one Pt atom on a free-standing octahedral (1T) SnS2 monolayer missing one S atom from its upper face was studied in rev-vdW-DF2 on r2SCAN+rVV10 geometries (remark: not checked against measurements), where its barrier to cross the sheet from its most stable binding site equals 2.22 eV.
A Ga_{Hf} center in ordered Hf0.5Zr0.5O2 in Pc (net spin 2 μB at charge +1 and 1 μB at charge 0, in a metastable form at charge +1) was studied in DD-r2SCAN (remark: the same atoms are lower as another defect), where its configuration coordinate displacement ΔQ for the +1/0 transition equals 3.29 amu^½ Å and its maximum atomic displacement between charge states +1 and 0 equals 0.16 angstrom.
Within HSE06+rVV10 on r2SCAN+rVV10 geometries, Hf/1H-WS2 free-standing monolayer with two adjacent top-face S monovacancies (one Hf atom) (where it lands from above, in a periodic sheet of 79 atoms) is found to have a highest occupied molecular orbital (HOMO) energy with respect to the vacuum on the atom's side of the sheet of -5.61 eV and an E_LUMO vs. vacuum level on the side with the atom of -4.02 eV.
Within optB88-vdW//rev-vdW-DF2, the loss of a single Cl ligand (Al(acac)Cl2* → Al(acac)Cl* + Cl*) on CoAl(110) with mixed Al/Co termination (acac: acetylacetonate) (remark: this method puts whole depositions too far uphill; the program warned about an electronic state) is found to have an energy change of the surface reaction, each species adsorbed on its own of -0.17 eV.